Simulation summary

Compound	Space group	Functional	Mean electron mass [m_e]
Sr2FeGaO5	Cmc2_1	r2SCAN+U	5.50
ZnNi2O4	I4_1/a	r2SCAN+U	1.10
Ac3PtO6	P2/m	DFT-r2SCAN	6.40
C8H16FeN4Na2O4S2	P2_1/c	r2SCAN+rVV10	7.60
Ac2MnNpO8	P-1	DFT-r2SCAN	28.00
LiTiF5	Immm	DFT-r2SCAN	3.80
BaYMnSe4	P-1	r2SCAN+rVV10	0.33
Ba3Ca2Ge2N6	C2/c	DFT-r2SCAN	0.40
ZnSb2O3Cl2	Pnma	r2SCAN+rVV10	1.30
TiVO4	Cmmm	r2SCAN+U	1.50
C15H14FNO2	C2	r2SCAN+rVV10	4.30
CdSnAsP	Cc	r2SCAN+rVV10	0.05
gamma-eucryptite (LiAlSiO4)	Pc	DFT-r2SCAN	0.51
Rb2AgBr2Cl2	Pmm2	r2SCAN+rVV10	5.50
BaCu2SnS4	C2	DFT-r2SCAN	0.35
C12H44Cl12In2N6O4	P-1	r2SCAN+rVV10	1.50
RbMnO4	Pnma	DFT-r2SCAN	6.30
K2CaCr2O8·2H2O	P-1	DFT-r2SCAN	7.00
C6H10CdN4O8S2	P21/c	r2SCAN+rVV10	3.20
La3Ga5NbO14	C2	DFT-r2SCAN	0.84
C6H10S2	P2_1/c	r2SCAN+rVV10	0.84
HoBr3	C2/m	r2SCAN+rVV10	0.99
Ca2FeReO6	P2_1/c	r2SCAN+U	3.00
Ba2MnPuS5	Cmc2_1	r2SCAN+rVV10	45.00